First-principles data

DFT-PBE run on Li₂NbO₆Ta (C2) finished: atomic volume = 12.5 Å3/atom
optB88-vdW run on Cd3F2Br4 (I4/mmm) finished: atomic volume = 30.9 Å3/atom
DFT-PBEsol run on C₃MoSi₂ (P3m1), Sb substitutional on Si (site 1 of 2), 25% Sb doping finished: mean density of states in a window of roughly ±0.4 eV centred on E_F = 0.432 states/eV per atom
PBEsol+U run on Ba2CuO3 (Immm), (001) surface, 12.9 Å film finished: work function φ = 1.75 eV
MACE-MPA-0 (machine-learned potential) run on cristobalite-type aluminum phosphate(100) slab (I4̄), slab thickness = 10.2 Å finished: surface energy γ = 1.08 J/m^2
DFT-PBEsol run on calcite-type aluminum orthoborate (R3̄c), Ge substitutional on B, substitution level 1/8 finished: total spin magnetic moment of the cell = 1 μB, highest spin moment of any atom = 0.140 μB
PET-OMAD-S (machine-learned potential) run on Al₃As₅Ga₂ (Cm), Zn substitutional on Ga (site 2 of 2), substitution level 1/6 finished: substitution energy E_sub = 0.66 eV
r²SCAN+rVV10 run on Pd₅Sr (P6/mmm) finished: mean density of states in a window of roughly ±0.4 eV centred on E_F = 0.817 states/eV per atom